AlIRb2S2 (C2/m, #12) by HSEsol → V/N 40.4 Å3/atom
Li5V2Mo3O10 (lithium vanadium molybdenum oxide) (P-1, #2) by r²SCAN+U+rVV10 → total magnetic moment per atom 0.00 μ_B/atom
intermetallic Ni3CuAl2 (P-3m1, #164) by PBE → total magnetic moment per atom 0.00 μ_B/atom
CdCr8Ge3S16 (P-4m2, #115) by r2SCAN → V/N 19.5 Å3/atom